DFT results

Crystal, Case, Functional, Silicon–arsenic separation along the bond to the leaving group [Å], Magnitude of the unstable-mode frequency [cm-1]
third transition state in the aqueous cleavage of the Si-As bond of SiH2(OH)-AsH2 (a cluster model of arsenic-doped silicon) by OH⁻, "3 further explicit waters, etchant at 1 mol/L, associative path; at this point: H transfer", B3LYP-D4/C-PCM, 4.045, 1238